Computed values

## Al(CH2CHCH2) adsorbed on Al/Ni-terminated NiAl(110)
rev-vdW-DF2 results
minimum bond length from adsorbed-species aluminum to surface nickel: 2.35 Å
nearest-neighbour distance from adsorbate Al to surface Al: 2.76 Å
length of the Al–C bond in the adsorbed state: 1.99 Å
maximum C–H bond distance in the adsorbate: 1.10 Å
largest C-C bond length inside the adsorbate: 1.48 Å

## Ni(100) with adsorbed AlCl₃ and no other surface species or termination layer, molecularly adsorbed at 1.04 per nm²
vdW-DF2 results
remark: at best metastable, as a reacted form is lower in r2SCAN+rVV10
min. d(Al–Ni), adsorbate Al to surface Ni: 2.37 Å